Calculations on tetragonal AlPtAgTi (space group I-4m2, tetragonal) (cell parameters taken from TiCoPtAl) with DFT (LDA) yield an average DOS within approximately ±0.2 eV of the Fermi level of 0.394 states/eV per atom and an average band velocity magnitude at E<sub>F</sub> of 2.380 10⁵ m/s.
Calculations on tetragonal AlPtFe<sub>2</sub>C (space group P4/mmm, tetragonal) with DFT-r2SCAN yield an average DOS within approximately ±0.2 eV of the Fermi level of 0.512 states/eV per atom, a spin polarisation of the electronic states near the Fermi level of -29.41 % and a maximum local spin moment of 2.314 μB.
With DFT-r2SCAN, we obtain for Mn2FeAs (space group F-43m) (+1% uniaxial strain along [111]) (remark: doubtful) an average DOS within approximately ±0.2 eV of the Fermi level of 0.428 states/eV per atom, an average band velocity magnitude at E<sub>F</sub> of 2.753 10⁵ m/s, a spin polarisation of the electronic states near the Fermi level of 96.82 % and a maximum local spin moment of 3.023 μB.
Calculations on orthorhombic In<sub>2</sub>ScY<sub>5</sub>O<sub>2</sub> (space group Amm2, orthorhombic) with DFT-PBEsol yield an average DOS within approximately ±0.2 eV of the Fermi level of 0.759 states/eV per atom.